First-principles data

Compound & Case & Theory & Remark & Zn 1s binding energy shift in the initial-state approximation, relative to the Zn mean in the pristine film [eV] & Initial-state Zn 1s core-level shift (CLS) from the same atom's binding energy in the pristine structure [eV] \\
\hline
amorphous gallium zinc oxide with an atomic Ga:Zn ratio of 1:1 & Zn atom (neighbours O at 1.93, 1.95, 1.95 and 2.06 Å; nearest metal Ga at 2.88 Å; 2.94 Å from the defect) at interstitial H (charge +1; as a hydroxyl; nearest metals Ga at 2.4 Å, Zn at 2.6 Å, Zn at 2.9 Å, Ga at 3.2 Å and Zn at 3.2 Å) & DFT (r2SCAN) & not checked against measurements; a learned potential made the glass; includes a lasting rearrangement of the glass; without the cell's charged background, about 0.2 eV higher per unit of positive charge; with the core hole its sign may differ & 0.20 & -0.43 \\
amorphous Ga-Zn oxide (Ga:Zn = 1:5) & Zn atom (bonded to 4 O; 3.04 Å from the defect) at an O vacancy holding one H (charge +1; as H on metal; the missing O was bonded to 1 Ga and 2 Zn; nearest metals Zn at 1.7 Å, Zn at 1.8 Å, Ga at 2.9 Å, Zn at 3.0 Å and Zn at 3.5 Å) & DFT (r2SCAN) & not checked against measurements; a learned potential made the glass; without the cell's charged background, about 0.2 eV higher per unit of positive charge; with the core hole its sign may differ & 0.09 & -0.06 \\
amorphous indium zinc oxide with an atomic In:Zn ratio of 1:2 & Zn atom (bonded to 3 O; to 4 O without the defect; 3.38 Å from the defect) at an O vacancy holding one H (charge -1; as H on metal; the missing O was bonded to 4 Zn; nearest metals Zn at 1.7 Å, Zn at 1.8 Å, Zn at 2.3 Å, Zn at 3.2 Å and Zn at 3.4 Å) & DFT (r2SCAN) & not checked against measurements; a learned potential made the glass; it may ionize in a larger cell; metals trap two of the electrons, and in HSE06 such forms are almost never as stable as charge +1; includes a lasting rearrangement of the glass; without the cell's charged background, about 0.2 eV higher per unit of positive charge; with the core hole its sign may differ & 0.81 & 0.73 \\
amorphous In-Ga-Zn oxide (In:Ga:Zn = 3:1:1) & Zn atom (neighbours O at 1.99, 2.01 and 2.04 Å; H at 1.63 Å; nearest metal Zn at 3.16 Å; 1.63 Å from the defect) at interstitial H (charge -1; as H on metal; nearest metals Zn at 1.6 Å, In at 2.3 Å, In at 2.6 Å, Zn at 3.7 Å and Ga at 3.7 Å) & DFT (r2SCAN) & not checked against measurements; a learned potential made the glass; usually not the lowest form at this charge; includes a lasting rearrangement of the glass; without the cell's charged background, about 0.2 eV higher per unit of positive charge; with the core hole its sign may differ & 0.30 & 0.32 \\
amorphous In-Ga-Zn oxide (In:Ga:Zn = 5:1:6) & Zn atom (bonded to 4 O; 2.92 Å from the defect) at interstitial H (charge -1; as a hydroxyl; nearest metals Zn at 2.4 Å, In at 2.4 Å, Zn at 2.4 Å, In at 2.5 Å and Zn at 2.9 Å) & DFT (r2SCAN) & not checked against measurements; a learned potential made the glass; the structure isn't a minimum in HSE06; it may ionize in a larger cell; metals trap two of the electrons, and in HSE06 such forms are almost never as stable as charge +1; without the cell's charged background, about 0.2 eV higher per unit of positive charge; with the core hole its sign may differ & -0.23 & -0.06 \\
amorphous gallium zinc oxide with an atomic Ga:Zn ratio of 1:2 & Zn atom (bonded to 4 O; 3.84 Å from the defect) at interstitial H (charge +1; as a hydroxyl; nearest metals Zn at 2.4 Å, Zn at 2.5 Å, Zn at 2.6 Å, Zn at 3.2 Å and Zn at 3.2 Å) & DFT (r2SCAN) & not checked against measurements; a learned potential made the glass; without the cell's charged background, about 0.2 eV higher per unit of positive charge; with the core hole its sign may differ & -0.41 & -0.01 \\
amorphous In-Zn oxide (In:Zn = 1:1) & Zn atom (bonded to 4 O; 3.10 Å from the defect) at interstitial H (charge +1; as a hydroxyl; nearest metals In at 2.6 Å, In at 2.6 Å, In at 2.8 Å, Zn at 2.9 Å and Zn at 3.1 Å) & DFT (r2SCAN) & not checked against measurements; a learned potential made the glass; without the cell's charged background, about 0.2 eV higher per unit of positive charge; with the core hole its sign may differ & 0.04 & -0.08 \\
amorphous In-Ga-Zn-O (In:Ga:Zn = 2:1:3) & Zn atom (bonded to 4 O; 3.03 Å from the defect) at interstitial H (charge -1; as H on metal; nearest metals Zn at 1.7 Å, In at 1.8 Å, Zn at 2.7 Å, Zn at 2.8 Å and Zn at 3.0 Å) & DFT (r2SCAN) & not checked against measurements; a learned potential made the glass; usually not the lowest form at this charge; includes a lasting rearrangement of the glass; without the cell's charged background, about 0.2 eV higher per unit of positive charge; with the core hole its sign may differ & -0.44 & -0.17 \\